compound	space group	case	functional	remark	average inverse phonon lifetime due to defects at 1.5 THz [ns⁻¹]	average inverse phonon lifetime due to defects at 2 THz [ns⁻¹]	average inverse phonon lifetime due to defects at 3 THz [ns⁻¹]	average inverse phonon lifetime due to defects at 4 THz [ns⁻¹]	average inverse phonon lifetime due to defects at 6 THz [ns⁻¹]	average inverse phonon lifetime due to defects at 8 THz [ns⁻¹]
α-Ga₂O₃	R3̄c	F interstitial defect (Fᵢ), charge -1, no free-carrier scattering, 1e20 defects/cm³	HSE06 (partly with r2SCAN force constants) + T-matrix and Boltzmann transport	the same calculation in r2SCAN missed its lab check on dopants that give free carriers; the defect's scattering is probably a little low	0.80	2.6	22	70	94	95